DFT results

Within a mean-field microkinetic model on rev-vdW-DF2 (worse than guessing on published processes), IrSi growth on Si-terminated IrSi(011) (unit cell with b < a < c) by thermal ALD with IrF6 dosed first and SiH3N(CH3)2 second (doses: 10 Pa for 2 s then 100 Pa for 10 s, with 5 s purges) (remark: this model missed its lab check; some by-products' volatility is assumed; saturation is unsure, as dense layers rebuild the surface; by-products leave only because the model's crowding weakens their binding; self-limited growth, off the film's composition; the amount may depend on the film's assumed reach) is found to have a net number of Ir atoms deposited per unit area per cycle at 300 °C of 15 atoms/nm² and a net number of Si atoms deposited per unit area per cycle at 300 °C of 25 atoms/nm². Within a mean-field microkinetic model on optB88-vdW//rev-vdW-DF2 (worse than guessing on published processes), thermal ALD of Ir on Ir(111) from Ir(CH2CHCHCH2)Cp, then NH3, then H2 (doses: 10 Pa for 2 s then 100 Pa for 10 s then 100 Pa for 10 s, with 5 s purges) (remark: this model missed its lab check; the model has no sink for the precursor's carbon, so any that stays limits growth; no growth of Ir, with solid C favoured; that may be false, as this functional puts deposition too far uphill) is found to have a net number of Ir atoms deposited per unit area per cycle at 200 °C of 0.00 atoms/nm².